| compound | case | method | remark | initial-state O 1s binding-energy shift (relative to its element's mean in the defect-free film) [eV] | initial-state O 1s binding-energy shift (relative to the same atom without the defect) [eV] |
|---|---|---|---|---|---|
| amorphous mixed oxide of indium, gallium and zinc in the atomic proportions 3:1:2 | O atom (bonded to 2 In, 1 Ga and 1 Zn; 3.68 Å from the defect) at interstitial H (charge +1; as a hydroxyl; nearest metals Zn at 2.3 Å, Zn at 2.5 Å, Zn at 2.8 Å, Ga at 3.1 Å and Zn at 3.1 Å) | r2SCAN meta-GGA | not checked against measurements; a learned potential made the glass; without the cell's charged background, about 0.2 eV higher per unit of positive charge; with the core hole its sign may differ | 0.14 | 0.04 |